Calculated properties

- a free-standing (100) film of 8 cation layers cut from rock salt (Fm-3m) GaN, 2×2 cell, with 2 H2O taken up on each face per 36 Å² cell: r²SCAN+rVV10 (remark: not checked against measurements; it may have no barrier to the lower form; sensitive to the arrangement of H; only metastable) absolute value of the vacuum-level discontinuity across the film 0.00 eV, ionisation energy change ΔIE from the bare film (bulk band-edge reference, two-face average) -3.39 eV
- unsupported AlN(100) film (NaCl structure, Fm-3m, 8 cation layers), (2×2) surface cell of 32 Å², 3 H2O adsorbed per side: PBEsol on r²SCAN+rVV10 geometries (remark: not checked against measurements; it may have no barrier to the lower form; sensitive to the arrangement of H; only metastable) absolute value of the vacuum-level discontinuity across the film 0.00 eV
- slab model of the tetragonal Hf0.5Zr0.5O2 (101) surface (P42/nmc, free-standing, 5 cation layers), cations ordered in alternating Hf and Zr planes, 4 HF added to each face of the 45 Å² surface cell, Miller indices for a 3.6 × 3.6 × 5.2 Å cell: r²SCAN+rVV10 (remark: not checked against measurements; it may have no barrier to the lower form; sensitive to the arrangement of H; only metastable) absolute value of the vacuum-level discontinuity across the film 0.22 eV
- a free-standing (010) film of 6 cation layers cut from non-polar orthorhombic (Pbcn) HfO2, indexed on a 4.9 × 5.7 × 5.2 Å cell, with 2 H2O taken up on each face per 25 Å² cell: LDA on r²SCAN+rVV10 geometries (remark: not checked against measurements; it may have no barrier to the lower form; sensitive to the arrangement of H; only metastable) absolute value of the vacuum-level discontinuity across the film 0.03 eV